Simulation summary

According to HSE06 (relaxed in HSE06) + transition-state theory with r2SCAN prefactors, H interstitial defect in amorphous InGaZnO₄, cooling rate = 3 K/ps (averaged across sites) (remark: a learned potential made the glass; not checked against measurements) has a log10 proton hopping rate [s⁻¹], lowest-E_a jump to a neighboring O, charge +1, 100 °C of 5.0, a log10 proton hopping rate [s⁻¹], lowest-E_a jump to a neighboring O, charge +1, 250 °C of 7.3 and a log10 proton hopping rate [s⁻¹], lowest-E_a jump to a neighboring O, charge +1, 400 °C of 8.4.